First-principles data

GGA-PBEsol run on HfTa₁₅O₃₅ (Amm2), wavelength: 633, thickness: 10 finished: a* (CIE 1976 L*a*b*) = 20, b* = -6, C* value in CIELAB colour space = 21, solar absorptance of a flat surface = 58 %, luminous transmittance in daylight (10 nm film) = 87 %, width of the photon-energy interval showing hyperbolic behaviour = 1.22 eV